Simulation summary

Crystal; Symmetry; Case; Theory; Remark; Result
trigonal TaNbVN₃; P3m1, #156; +2.4% biaxial strain in the (0001) plane; PW91; doubtful; electronic density of states near the Fermi level (within about 0.2 eV) 0.151 states/eV per atom
orthorhombic Ni₂GeSi; Pmc2₁, #26; -1% biaxial strain in the (100) plane; PBE; -; "electronic density of states near the Fermi level (within about 0.2 eV) 0.288 states/eV per atom; strain energy 1.104 meV atom⁻¹; average of the two in-plane principal stresses (tension taken as positive) -1.607 GPa"
NbRu2; Fd-3m; -; rSCAN; -; electronic density of states near the Fermi level (within about 0.2 eV) 1.194 states/eV per atom
Nb2AsP; Imm2; -1% biaxial strain in the (001) plane; PBE; doubtful; electronic density of states near the Fermi level (within about 0.2 eV) 0.191 states/eV per atom